crystal	symmetry	functional	result
Pt2Pd2Hg	Immm	r²SCAN-L	computed VBM–CBM gap 0.0 eV
SrScF5	P-1	PBEsol	Debye temperature Θ_D from the average sound velocity 374.8 K